Calculated properties

optPBE-vdW gives Pt2B [P6_3/mmc, No. 194] a density of states within about 0.2 eV of the Fermi energy of 0.579 states/eV per atom.
DFT (PBEsol) predicts that CaAg3Ga2 [Cmmm, No. 65] (+2% biaxial strain in the (001) plane, other dimensions held) has a density of states within about 0.2 eV of the Fermi energy of 0.362 states/eV per atom and a mean in-plane stress (negative in compression) of 3.062 GPa.
SCAN predicts that Ga2Al3N3As2 [Imm2, No. 44] has a density of states within about 0.2 eV of the Fermi energy of 0.055 states/eV per atom.
HISS gives TiRu3 [P6_3/mmc, No. 194] a density of states within about 0.2 eV of the Fermi energy of 0.856 states/eV per atom.
SOGGA predicts that TaTi3C2Si2 [Pmm2, No. 25] has a density of states within about 0.2 eV of the Fermi energy of 0.589 states/eV per atom.
DFT (LDA) predicts that TaVAl2 [P4/mmm, No. 123] has a density of states within about 0.2 eV of the Fermi energy of 0.565 states/eV per atom and a Fermi-surface average of vF of 3.359 10⁵ m/s.
DFT (PBEsol) gives Mo3N [P6322] (on the lattice of Ti3N) a density of states within about 0.2 eV of the Fermi energy of 0.703 states/eV per atom.
r2SCAN+SOC predicts that Pt3Ag2Cu [P-3m1, No. 164] (-1% uniaxial strain along [11-20]) has a density of states within about 0.2 eV of the Fermi energy of 0.406 states/eV per atom.